First-principles data

DFT (r2SCAN) run on TiSi (titanium monosilicide) in #62, iridium interstitial migration, setting with b shortest and a longest finished: Bader charge of Ir (at the transition state) = -2.05 e, magnetic moment of Ir (at the transition state) = 0 μB, relaxation volume (at the transition state) = 25.9 Å³, shortest Ir-Ti distance (at the transition state) = 2.19 Å, shortest Ir-Si distance (at the transition state) = 2.26 Å
ωB97X-D3(BJ) run on transition state of the gas-phase protolysis Ru(Me-amd)2(CO)2 + (CH3)2NNH2 → Ru(CH3N(CH3)NH)(Me-amd)(CO)2 + HMe-amd, singlet path; HMe-amd: N,N'-dimethylacetamidine, Me-amd: N,N'-dimethylacetamidinate finished: H-N distance (forming bond) = 1.27 Å, H-N Mayer bond order (forming bond) = 0.50
optB88-vdW//rev-vdW-DF2 run on Si₂Cl₆* → SiCl₂SiCl₃* + Cl* on Si-terminated C54-TiSi₂(111) (8.8 preadsorbed Si/nm²), supercell area of 1.36 nm² (remark: the same calculation in rev-vdW-DF2 missed its lab check on clean surfaces' barriers; DFT didn't follow the whole path) finished: activation barrier from the adsorbed reactant = 0.48 eV, reverse activation barrier from the separately adsorbed products = 1.07 eV, energy of the transition state relative to the gas-phase reactant = -0.23 eV, energy of the transition state less that on the clean surface, both relative to the gas = -0.05 eV
r2SCAN+rVV10 run on a shorted capacitor of tetragonal (P4mm) PbZr0.5Ti0.5O3 (001) between Pt(001) electrodes, 16 cation planes thick, ending in (Zr,Ti)O2 below and PbO above, ordered alloy, fcc Pt strained to fit the film, abrupt single-domain model, at the top electrode (remark: this method missed its lab check; includes any change in the interface's bonding) finished: change in the electron barrier on polarization switching (pointing away from the electrode minus toward it) = 0.78 eV, effective screening length = 0.044 Å
r2SCAN+rVV10 run on P21/c Hf₀.₅Zr₀.₅O₂ with 6.25% of the cations replaced by Ho, charge-balanced by O vacancies at 1.56% site concentration, unstressed, disorder represented by a single Hf₁₅Zr₁₅Ho₂O₆₃ quasirandom cell (remark: not checked against measurements) finished: energy relative to the polar Pca21 phase = -28.7 meV per formula unit
TASK on r2SCAN geometries run on Ge-doped GaP (F-43m, 6.25% of P sites substituted, 1.5×10²¹ cm⁻³), non-SOC calculation, ordered array of neutral impurities, host at its undoped r2SCAN lattice constants (remark: the same calculation in HSE06 missed its lab check) finished: computed change in the band gap on doping (between the host-like band edges) = -0.252 eV
r2SCAN-D4//ωB97X-D3(BJ) run on the gas-phase ligand exchange Nb(CH3)3F2 + Al(CH3)3 → Nb(CH3)4F + Al(CH3)2F (remark: not checked against measurements) finished: reaction enthalpy at 298 K = 43.0 kJ/mol
DFT (r2SCAN) run on RhAl (rhodium aluminide) in #221, Nb dissolved, chemical potentials bounded by the elemental phases or spontaneous vacancy formation, competing compounds not considered (remark: this method missed its lab check; this route is in doubt) finished: equilibrium activation energy of diffusion by Rh vacancies, from its most stable site (Rh-rich) = 8.06 eV, equilibrium activation energy of diffusion by Rh vacancies, from its most stable site (Al-rich) = 3.54 eV
hybrid DFT (HSE06) run on anatase titanium dioxide, manganese-for-titanium substitution (Mn_{Ti}), charge -2, spin 5/2, about D2d symmetry, nucleus: O with 2 Ti at 1.83 to 1.91 Å and 1 Mn at 2.05 Å, 2.05 Å from the atom with the most spin, mean of 4 alike finished: principal ¹⁷O hyperfine value (smallest in size) = -8.10 MHz, principal ¹⁷O hyperfine value (middle in size) = -8.21 MHz, principal ¹⁷O hyperfine value (largest in size) = -10.3 MHz, core-polarization part of the isotropic ¹⁷O hyperfine coupling = 0.06 MHz
optB88-vdW//rev-vdW-DF2 run on reaction 1/2 [RhCl(CO)2]2(g) + 1/4 Si2H6(g) → Rh(s) + 1/2 SiCl2(g) + 2 CO(g) + 3/4 H2(g) (remark: this method missed its lab check, putting depositions too far uphill) finished: reaction free energy with each gas at 1 bar (200 °C) = -0.26 eV, reaction free energy with each gas at 1 bar (300 °C) = -0.60 eV
hybrid DFT (HSE06) run on MgO in Fm-3m, Li on Mg's site next to N on O's site, charge 0, spin 1, about C2v symmetry, nucleus: O with 5 Mg at 2.06 to 2.09 Å and 1 Li at 2.16 Å, 2.98 Å from the atom with the most spin, mean of 4 alike finished: isotropic ¹⁷O hyperfine coupling a = -2.77 MHz, axial ¹⁷O hyperfine coupling b (A∥ = a + 2b) = -2.92 MHz, quadrupole coupling eQVzz/h of ¹⁷O = -0.47 MHz, field-gradient asymmetry η = 0.46, net spin on the atom (in its Voronoi cell) = 0.030 electrons, net s spin on the atom (in its PAW sphere) = 0.001 electrons
optB88-vdW//rev-vdW-DF2 run on reaction TiCp2* + H* → Ti(Cp)* + CpH* on Si/Ti-terminated Ti5Si3(0001) (remark: this method puts whole depositions too far uphill; the program warned about an electronic state) finished: reaction energy (each species adsorbed separately) = 1.17 eV
hybrid DFT (HSE06) run on Pb₂ZrTiO₆ (PZT 50/50) in #160, gold interstitial (Auᵢ) (remark: a lower state may be missing; a further charge may be stable; this method missed its lab check) finished: highest stable charge = 5 e, lowest stable charge = -1 e
r2SCAN+rVV10//rev-vdW-DF2 run on solid Ga(thd)3, molecular crystal, space group C2/c, 4 formula units per primitive cell, hypothetical packing copied from the Sc analogue, an ordered model of a disordered crystal (remark: the same calculation in rev-vdW-DF2 missed its lab check on differences between like compounds) finished: static sublimation energy (no vibrations) = 155.8 kJ/mol, sublimation enthalpy at 298 K (estimated as the static energy minus 2RT) = 150.8 kJ/mol
r2SCAN+rVV10//rev-vdW-DF2 run on sublimation 1/2 Ga2(CH2SiMe3)4(OiPr)2(s) → GaC11H29OSi2(g) (CH2SiMe3 has SMILES C[Si](C)(C)[CH2-]), molecular solid, P1̄, 2 f.u. per primitive cell, assumed isostructural with the indium analogue (remark: the same calculation in rev-vdW-DF2 missed its lab check on differences between like compounds) finished: static sublimation energy (no vibrations) = 172.6 kJ/mol, sublimation enthalpy at 298 K (estimated as the static energy minus 2RT) = 167.7 kJ/mol
binary-encounter-Bethe (BEB) theory on G0W0 levels//ωB97X-D3(BJ) run on gaseous SeH(OMe), name: hydrido(methoxo)selenium (remark: not checked against measurements) finished: electron energy at the peak of the ionization cross section = 72 eV